Compound; System; Theory; Electronic energy of the quintet relative to the triplet [eV]
gaseous Ta(NEt2); name: (diethylamido)tantalum; ωB97M-V//ωB97X-D3(BJ); 0.55
gaseous Nb(NH2)2⁻; triplet, anion of: diamidoniobium; PBE0-D3(BJ)//ωB97X-D3(BJ); 0.05
gaseous ReOCl; name: chlorooxorhenium; B2GP-PLYP-D3(BJ)//ωB97X-D3(BJ); 0.46
gaseous OsBr3⁺; triplet, cation of: osmium tribromide; B2GP-PLYP-D3(BJ)//ωB97X-D3(BJ); 0.51